First-principles data

DFT-PBEsol gives randomly placed Si atoms on Ru sites in Ru in P63/mmc (12.0 per 100 lattice sites) a volumetric mass density of 11.7 g/cm³ and a volumetric strain with respect to the ideal crystal with an equal number of sites (error bar of at least 0.5 percentage points) of -0.6 %.
DFT-PBEsol gives antisite disorder in Ti5Si3 in P63/mcm (long-range order parameter 0.76, where 1 is ordered and 0 random) a volumetric mass density of 4.42 g/cm³ and a volumetric strain with respect to the ideal crystal with an equal number of sites (error bar of at least 0.5 percentage points) of 0.9 %.